crystal, system, theory, remark, result
gas-phase proton-transfer reaction Ta(CH₃)₃Cl₂ + HCOOH → Ta(HCOO)(CH₃)₂Cl₂ + CH₄, -, ωB97M-V//ωB97X-D3(BJ), this method missed its lab check on activation energies, "activation enthalpy at 298 K (from separated reactants, singlet path) 3.6 kJ/mol"
vapor-phase oxidative addition (OA) step Rh(CH₂CHCH₂)(CO)₂ + N₂H₄ → Rh(CH₂CHCH₂)(NH₂)₂(CO)₂, -, PW6B95-D3(BJ)//ωB97X-D3(BJ), the same calculation in ωB97M-V missed its lab check on activation energies; spin-contaminated, "activation enthalpy at 298 K (from separated reactants, singlet path) 194.2 kJ/mol"
gas-phase abstraction Ti(N(CH3)2)2Cl2 + O → Ti(CH3NCH2)(N(CH3)2)Cl2 + OH, -, ωB97M-V//ωB97X-D3(BJ), this method missed its lab check on activation energies; the saddle lies below the separated products, "activation enthalpy at 298 K (from separated reactants, triplet path) -195.6 kJ/mol"
the gas-phase silylation MoO2I2 + SiHCl3 → MoO2(SiCl3)I + HI, -, r2SCAN-D4//ωB97X-D3(BJ), not checked against measurements, "activation enthalpy at 298 K (from separated reactants, singlet path) 163.2 kJ/mol"
gas-phase ligand-exchange reaction MoI₄ + SiH₂Cl₂ → MoHI₃ + SiHCl₂I, -, r2SCAN-D4//ωB97X-D3(BJ) (ωB97X-V for some structures), not checked against measurements, "activation enthalpy at 298 K (from separated reactants, triplet path) 87.0 kJ/mol"
the gas-phase ligand exchange Si(OCH3)4 + GeH4 → SiH(OCH3)3 + GeH3OCH3, -, r2SCAN-D4//ωB97X-D3(BJ), not checked against measurements, "activation enthalpy at 298 K (from separated reactants, singlet path) 148.1 kJ/mol"
the gas-phase protolysis Ga(C2H5)(CH3O)2 + CH3OH → Ga(CH3O)3 + C2H6, -, PW6B95-D3(BJ)//ωB97X-D3(BJ), the same calculation in ωB97M-V missed its lab check on activation energies, "activation enthalpy at 298 K (from separated reactants, singlet path) 67.0 kJ/mol"
gas-phase reaction Al(CH3CH(CH3)O)(CH3)2 + SiCl(OSiH3)3 → Al(CH3CH(CH3)O)(CH3)Cl + Si(CH3)(OSiH3)3, second reactant: a molecular model of a chloride; surface modeled: silica, PBE0-D3(BJ)//ωB97X-D3(BJ), "not checked against measurements; another of the model's groups binds in the highest saddle, which may lie too low", "activation enthalpy at 298 K (from separated reactants, singlet path) 39.4 kJ/mol"